First-principles data

SrAl2Ge2O8 [P-3, no. 147] / SevenNet-l3i5 (machine-learned potential) / formation energy: -2.47 eV per atom
MgCdSnS3 [P3m1, no. 156], under biaxial strain of +0.5% in the (11-20) plane / r2SCAN (remark: without LO-TO splitting) / highest zone-center phonon: 296 cm⁻¹
Al5AgS8 [F-43m] / PBEsol / volume: 18.3 Å³ per atom
In6N2P2SbAs [P1, no. 1] / MACE-MPA-0 (machine-learned potential) (remark: without LO-TO splitting) / highest zone-center phonon: 462 cm⁻¹
CsTlIn2I4 [P2/m], -1% uniaxial strain along [010] / PBEsol / volume: 43.6 Å³ per atom
CaSc2O4 (calcium scandate) [Fd-3m, no. 227] / SevenNet-l3i5+D3(BJ) (machine-learned potential) / bulk modulus: 129 GPa
Pb2In2O5 [P4/mmm, no. 123] / PBEsol (remark: doubtful: two programs disagree under PBEsol) / hole mass (harmonic mean over directions): 0.821 m_e
Nb5Sn [Cmmm] / r2SCAN / phonon-limited resistivity at 300 K: 51.1 μΩ cm
LaCu2InO4 [P-3m1, no. 164] / HSE06 / lattice constant a: 3.597 Å / lattice constant c: 11.44 Å / density: 5.763 g/cm³ / mean distance to the nearest neighbour: 1.944 Å
Pd9InSb2 [P-3m1, no. 164] / MACE-MPA-0 (machine-learned potential) / shear modulus (Hill average): 44.45 GPa / Young's modulus (Hill average): 120.6 GPa / elastic constant C11: 205.8 GPa / elastic constant C12: 110.8 GPa / elastic constant C13: 103.7 GPa / elastic constant C33: 210.4 GPa
Ba2HFI2 [P-4m2, no. 115] / HSE06 (remark: doubtful: it includes the strain energy of another functional's geometry) / formation energy: -2.27 eV per atom
NbAl2 [P6/mmm] / HISS+SOC / density of states within about 0.4 eV of the Fermi level: 0.535 states/eV per atom
CrB2 (chromium diboride) [P63/mmc, no. 194] / HISS / calculated band gap: 0.00 eV; vs experiment: CrB2 (P6/mmm): band gap = 0 eV (a metal, no gap)
La2Cu2In [Immm, no. 71] / PBEsol / formation energy: -0.31 eV per atom
La2S2Te [Immm, no. 71] / HSE06 / calculated smallest direct gap: 3.002 eV
Cu3Au-type PdCu3 / LDA / density of states within about 0.2 eV of the Fermi level: 0.363 states/eV per atom / energy relative to the I4/mmm structure: -8.59 meV/atom
RbNaO [R-3m, no. 166] / AM05 (remark: doubtful: it relaxed to a cell whose proportions differ from the given one's by over 8%) / formation energy: -1.17 eV per atom
cubic CsHgCl3 [Pm-3m] / PBEsol (remark: doubtful) / density: 4.968 g/cm³ / mean distance to the nearest neighbour: 2.857 Å / lattice constant a: 5.278 Å / mean distance from the Hg site to its 6 nearest neighbours: 2.639 Å; vs experiment: a = 5.45 Å (perovskite, cubic perovskite cell)
NiPdO2 [I4122] / PBEsol / calculated band gap: 0.00 eV
V3CrB2 [Fmm2] / LAK (remark: doubtful: it includes the strain energy of another functional's geometry) / formation energy: -0.44 eV per atom
Cs2AgF3 [Immm, no. 71] / PBEsol / electron effective mass: 0.50 electron masses
Cs2NaZnF6 [Fm-3m, no. 225], at 4 GPa / HSE06 / calculated band gap: 0.00 eV
Y3CuZn2 [P-3m1, no. 164], in the unit cell of Y3AuZn2 / PBEsol / resistivity times mean free path, ρλ (along c): 22.77 10⁻¹⁶ Ω m²
Sc4AsN3 [Pm-3m] / PBEsol / formation energy: -1.43 eV per atom